First-principles data

HSE06 predicts that TaCr2 (Fd-3m) has a density of states within about 0.2 eV of the Fermi level of 0.501 states/eV per atom. HSE06 predicts that In3MgBa2 (Cm) (+1.5% isotropic strain within the (001) plane) has a density of states within about 0.2 eV of the Fermi level of 0.427 states/eV per atom, an energy relative to the unstrained cell of 3.345 meV/atom and a mean in-plane stress, positive in tension of 1.006 GPa.